H* transfer to an acac ligand of Ir(acac)2* giving Ir(acac)* + Hacac* on Ir(111), Hacac: acetylacetone (enol), acac: acetylacetonate | rev-vdW-DF2 (remark: this method missed its lab check; the saddle is only one stage's, and another may be higher; the barrier may be too low, as DFT didn't follow the whole path; DFT didn't follow the whole path) | reaction barrier referenced to the separately adsorbed reactants 0.94 eV
the reaction CH2C(O)CHCO* + O* → CHC(O)CHCO* + OH* on Ru(10-11) | optB88-vdW//rev-vdW-DF2 (remark: the same calculation in rev-vdW-DF2 missed its lab check) | reaction barrier referenced to the separately adsorbed reactants 1.74 eV
the reaction MoOCl3* + BH2* → MoOCl2* + BH2Cl* on Mo(110) | rev-vdW-DF2 (remark: this method missed its lab check; only an estimate, as no saddle converged) | reaction barrier referenced to the separately adsorbed reactants 1.08 eV
the reaction Rh(CH2CHCH2)2* + O* → Rh(CH2CHCH2)(CH2CHCH)* + OH* on Rh(211) | RPBE//rev-vdW-DF2 | reaction barrier referenced to the separately adsorbed reactants 1.45 eV